DFT results

Q: What does DFT (LDA) give for a neutral In vacancy (V_In) in SnInNi6 [No. 123] (32-atom cell, μ_i = μ_i(pure element)) (remark: doubtful: it includes the strain energy of another functional's geometry)?
A: The formation enthalpy is 3.59 eV.

Q: What does CAM-B3LYP give for In substituting for Zn (site 3 of 3) in Zn3S2Se [Cmc21] (8.33% In)?
A: The computed widest DOS gap near the Fermi level E_F is 2.994 eV and the computed energy separation between the highest filled and lowest empty states is 0.000 eV.